| Crystal | Symmetry | Functional | Linear dichroism of the O K edge [Mb] | Depth of the O K edge's first peak under the conduction band by the Bethe-Salpeter equation [eV] |
|---|---|---|---|---|
| K3(NO2)2I | Cm | BSE on r²SCAN | 8.849 | 6.4 |
| ice XI (water) | - | BSE on r²SCAN | 2.61 | 1.0 |